Crystal & System & Functional & Remark & Result \\
\hline
a-SiO$_2$ slab with 4.1 surface OH per nm² & reaction O-[C5H13O2Si]* + Ru(EtCp)(dmpd) → O-Ru(EtCp)* + [C5H13O2Si]dmpd (Ru(EtCp)(dmpd) = (2,4-dimethylpentadienyl)(ethylcyclopentadienyl)ruthenium) at a full inhibitor layer of trimethoxy(propyl)silane (bound by Si(nPr)(OMe)3 + H* → SiC5H13O2* + CH4O; 2.8 per nm²), lateral cell area: 1.45 nm² & optB88-vdW//r²SCAN+rVV10 & not checked against measurements; a structure isn't fully relaxed; from a constrained structure, not a true saddle; one patch of a glass that a learned potential made; the slab has a lower form & transition-state energy (relative to the separated reactants) 4.59 eV; activation barrier (from the adsorbed state) 5.47 eV \\
a-Si$_3$N$_4$ & reaction Si-N + H2S → Si-SH + H-N of one molecule with one Si-N bond, breaking one 1.82 Å bond, chosen for its low saddle-point energy, between an attacked Si with 4 N ligands and a leaving N linking 3 Si at 90° and 134° to the bond & rev-vdW-DF2 on r²SCAN+rVV10 geometries & barely checked against measurements; a learned potential made the glass; other bonds change too; probably about 0.2 eV too low, to judge by coupled cluster on molecules; the highest of 2 saddles & transition-state energy (relative to the free gas and the empty glass) 3.32 eV \\
clean (0001) surface of ruthenium & reaction [C6H15O3Si]* + Ru(chd)(CO)3 → [C6H15O3Si]Ru(chd)(CO)2* + CO (Ru(chd)(CO)3 = tricarbonyl(1,3-cyclohexadiene)ruthenium) at a full inhibitor layer of trimethoxy(propyl)silane (bound by Si(nPr)(OMe)3 → SiC6H15O3* + ½ H2; 1.9 per nm²), lateral cell area: 1.57 nm² & r²SCAN+rVV10 & not checked against measurements & transition-state energy (relative to the separated reactants) 1.34 eV; activation barrier (from the adsorbed state) 2.05 eV; reaction energy (from the separated reactants to the adsorbed products) 1.08 eV; reaction energy (from the separated reactants to the separated products) 1.26 eV \\
clean (110) surface of tungsten & reaction Ru(tmm)(CO)3 → C7H5O3Ru* + H* (by C-H scission; Ru(tmm)(CO)3 = tricarbonyl(trimethylenemethane)ruthenium) at a full inhibitor layer of butanal (bound by butanal → C4H7O* + ½ H2; 4.0 per nm²), lateral cell area: 1.48 nm² & rev-vdW-DF2//r²SCAN+rVV10 & not checked against measurements; an unconfirmed saddle; the inhibitors move aside, over an unknown barrier & transition-state energy (relative to the separated reactants) 1.99 eV; activation barrier (from the adsorbed state) 2.32 eV; shift of the transition-state energy by the inhibitor (inhibited less uninhibited surface, each at its best site) 6.99 eV \\